DFT results

1. molybdenum mononitride [Pnma], Cl interstitial migration, parallel to [010], the direction of highest diffusivity, in Cl2 gas at 1 bar, treated as a dilute solid solution with no compound phases, at equilibrium Cl replaces one N and pushes it off its site: r2SCAN+rVV10 + harmonic transition-state theory on rescaled r2SCAN geometries and vibrations (remark: not checked against measurements; the defect's cell may have distorted, which slightly raises its energy; the small cell strains the interstitial, raising its energy; the small cell strains the saddle, raising its energy; an unconverged hop may be higher; a lower path may have been missed) common logarithm of the permeability coefficient in atoms per metre per second at 100 °C -128.1, common logarithm of the permeability coefficient in atoms per metre per second at 400 °C -63.4, common logarithm of the permeability coefficient in atoms per metre per second at 800 °C -33.3
2. single aluminum vacancy near the interface of fully strained Al0.5Ga0.5N on (0001)-oriented GaN, 6.0 Å into Al0.5Ga0.5N from interface 2, N-face GaN (000-1) / Al0.5Ga0.5N, 4-fold N coordination: HSE (remark: one site in one model; this method missed its lab check) defect transition level (-1/-2) above EV of Al0.5Ga0.5N 2.10 eV, thermodynamic transition level (-1/-2), energy below the conduction band edge of Al0.5Ga0.5N 2.05 eV, defect transition level (-2/-3) above EV of GaN 1.90 eV, thermodynamic transition level (-2/-3), energy below the conduction band edge of GaN 1.31 eV, defect transition level (-2/-3) above EV of Al0.5Ga0.5N 2.37 eV, thermodynamic transition level (-2/-3), energy below the conduction band edge of Al0.5Ga0.5N 1.78 eV